DFT results

MgCdTe2 (magnesium cadmium telluride) (space group R3m), silver-for-magnesium substitution (site 1 of 2), 1 in 8 / DD-r²SCANH / calculated highest occupied to lowest unoccupied eigenvalue gap 0.000 eV